Formula  System  Functional  Remark  Result
the reaction (CH3)2NNH2* → CH3N(CH2)NH2* + H* on Ru(0001) precovered with 1.9 (EtCp) per nm²  1.59 nm² cell  RPBE//rev-vdW-DF2  the reactant is unbound in this method, so this means little  activation barrier from the adsorbed reactant 1.05 eV
the reaction CH* → C* + H* on Rh(111) precovered with 6.0 I per nm²  1.01 nm² cell  optB88-vdW//rev-vdW-DF2  the same calculation in rev-vdW-DF2 missed its lab check on clean surfaces' barriers  activation barrier from the adsorbed reactant 1.41 eV; reverse activation barrier from the separately adsorbed products 0.66 eV; energy of the transition state less that on the clean surface, both relative to the gas 0.82 eV
dissociation of Mo(N(CH3)2)2* into Mo(N(CH3)2)* and N(CH3)2* on Mo(110)  -  rev-vdW-DF2  this method missed its lab check  activation barrier from the adsorbed reactant 0.98 eV
the reaction CHCHCHCHC* → CHCHCHC* + CH* on Al/Ir-terminated IrAl(110)  -  r²SCAN+rVV10//rev-vdW-DF2  the same calculation in rev-vdW-DF2 missed its lab check  activation barrier from the adsorbed reactant 1.23 eV
the reaction SiClI3* → SiClI2* + I* on Si-terminated hexagonal MoSi2(10-11)  -  r²SCAN+rVV10//rev-vdW-DF2  the same calculation in rev-vdW-DF2 missed its lab check; the saddle has no imaginary mode on a rigid slab  activation barrier from the adsorbed reactant 0.33 eV; energy of the transition state relative to the gas-phase reactant -0.39 eV
reaction C2H2* → 2 CH* on Si-terminated C54-TiSi2(111)  -  r²SCAN+rVV10//rev-vdW-DF2  the same calculation in rev-vdW-DF2 missed its lab check  activation barrier from the adsorbed reactant 1.28 eV; energy of the transition state relative to the gas-phase reactant -1.33 eV
the reaction WHCp2* → WCp2* + H* on W(110)  -  rev-vdW-DF2  this method missed its lab check  activation barrier from the adsorbed reactant 0.14 eV
SiHF3(ads) → SiF3(ads) + H(ads) on Si-terminated Mo3Si(110)  -  rev-vdW-DF2  this method missed its lab check  activation barrier from the adsorbed reactant 0.01 eV; energy of the transition state relative to the gas-phase reactant -0.77 eV
RuO3(OH)* ⟶ RuO3* + OH* dissociation on the mixed Ru/Si-terminated (110) facet of RuSi (CsCl type)  -  RPBE//rev-vdW-DF2  the surface itself rearranges; only an estimate, as no saddle converged; a reactant or product has no intact minimum  activation barrier from the adsorbed reactant 0.89 eV
reaction iPr-dad* → 2 CH3CH(CH3)NCH* on Ni(111)  iPr-dad: 1,4-diisopropyl-1,4-diazabutadiene  r²SCAN+rVV10//rev-vdW-DF2  the same calculation in rev-vdW-DF2 missed its lab check  activation barrier from the adsorbed reactant 0.59 eV; energy of the transition state relative to the gas-phase reactant -2.61 eV
CN_ad → C_ad + N_ad on the (211) surface of Ir  -  RPBE//rev-vdW-DF2  -  activation barrier from the adsorbed reactant 1.14 eV
the reaction CH3N(CH3)CH2CHN(CH)CH3* → CH3N(CH3)CH2CHN(C)CH3* + H* on Al/Co-terminated CoAl(110)  -  r²SCAN+rVV10//rev-vdW-DF2  the same calculation in rev-vdW-DF2 missed its lab check; the slab's lower magnetic state isn't used  activation barrier from the adsorbed reactant 0.46 eV